Calculated properties

## RhTiZr (No. 74)
DFT (r2SCAN) results
colour parameter L*: 80
a* coordinate in CIELAB color space: -1
yellowness (b*): 4
chroma C*: 4

## As3La2Ni4Pt (No. 115)
DFT (r2SCAN) results
colour parameter L*: 74
a* coordinate in CIELAB color space: 1
yellowness (b*): 4
chroma C*: 5

## ScCuZn (P-62m)
DFT (r2SCAN) results
colour parameter L*: 81
a* coordinate in CIELAB color space: -8
yellowness (b*): 7
chroma C*: 10

## CuMgPt2 (No. 123)
DFT (r2SCAN) results
colour parameter L*: 80
a* coordinate in CIELAB color space: 2
yellowness (b*): 2
chroma C*: 3

## Al3Ge2IrSc3 (No. 189)
DFT (r2SCAN) results
colour parameter L*: 75
a* coordinate in CIELAB color space: 1
yellowness (b*): 1
chroma C*: 1

## B4HfTa2Ti (No. 25)
DFT (r2SCAN) results
colour parameter L*: 73
a* coordinate in CIELAB color space: 3
yellowness (b*): 2
chroma C*: 4

## Ba3Zn11 (Immm)
DFT (r2SCAN) results
colour parameter L*: 78
a* coordinate in CIELAB color space: 2
yellowness (b*): -2
chroma C*: 3

## Ta3W2Pd (P4/mmm)
DFT (r2SCAN) results
colour parameter L*: 83
a* coordinate in CIELAB color space: -2
yellowness (b*): 7
chroma C*: 7

## Al10Rh2Y (No. 63)
DFT (r2SCAN) results
colour parameter L*: 83
a* coordinate in CIELAB color space: 0.00
yellowness (b*): 2
chroma C*: 2

## PbS2Tl2 (No. 164)
r2SCAN+rVV10 results
colour parameter L*: 71
a* coordinate in CIELAB color space: 0.00
yellowness (b*): -4
chroma C*: 4

## In2Pd3Sc (No. 123)
DFT (r2SCAN) results
colour parameter L*: 76
a* coordinate in CIELAB color space: 0.00
yellowness (b*): 10
chroma C*: 10

## CrNi6Rh (No. 187)
DFT (r2SCAN) results
colour parameter L*: 85
a* coordinate in CIELAB color space: 0.00
yellowness (b*): 6
chroma C*: 6

## Ca2PtRh4Sb3 (No. 115)
DFT (r2SCAN) results
colour parameter L*: 77
a* coordinate in CIELAB color space: 1
yellowness (b*): 3
chroma C*: 3

## FeLi2O8Rh3 (No. 166)
r2SCAN+U results
colour parameter L*: 52
a* coordinate in CIELAB color space: -1
yellowness (b*): -5
chroma C*: 5

## As2InPd7Te2 (No. 139)
DFT (r2SCAN) results
colour parameter L*: 86
a* coordinate in CIELAB color space: -2
yellowness (b*): 6
chroma C*: 6

## LiPtZr (No. 63)
DFT (r2SCAN) results
colour parameter L*: 74
a* coordinate in CIELAB color space: 2
yellowness (b*): 6
chroma C*: 7

## Ca2Ge3MgRh4 (No. 115)
DFT (r2SCAN) results
colour parameter L*: 80
a* coordinate in CIELAB color space: 1
yellowness (b*): 2
chroma C*: 3

## Bi2PdPtSr (No. 11)
r2SCAN+rVV10 results
colour parameter L*: 74
a* coordinate in CIELAB color space: 2
yellowness (b*): 9
chroma C*: 9

## In2Pd8Pt (No. 12)
DFT (r2SCAN) results
colour parameter L*: 83
a* coordinate in CIELAB color space: 1
yellowness (b*): 4
chroma C*: 4

## Au6InMg (No. 38)
DFT (r2SCAN) results
colour parameter L*: 86
a* coordinate in CIELAB color space: 8
yellowness (b*): 10
chroma C*: 12

## KAmS2 (R-3m)
r2SCAN+rVV10 results
colour parameter L*: 54
a* coordinate in CIELAB color space: -5
yellowness (b*): 5
chroma C*: 7

## V4Re (R-3m)
DFT (r2SCAN) results
colour parameter L*: 79
a* coordinate in CIELAB color space: 0.00
yellowness (b*): 1
chroma C*: 1

## GaNi6Zr (No. 123)
DFT (r2SCAN) results
colour parameter L*: 83
a* coordinate in CIELAB color space: 1
yellowness (b*): 6
chroma C*: 6

## CaGe2In3La2Pd (No. 38)
DFT (r2SCAN) results
colour parameter L*: 79
a* coordinate in CIELAB color space: 0.00
yellowness (b*): 4
chroma C*: 4